First-principles data

| compound | symmetry | system | theory | theoretical band-gap energy [eV] |
|---|---|---|---|---|
| In2GaAlO6 | R3 | +3% (0001) biaxial strain | GW (G₀W₀@PBEsol) | 3.24 |
| Pb2ZrTiO6 | Pmm2 | - | PBE | 2.42 |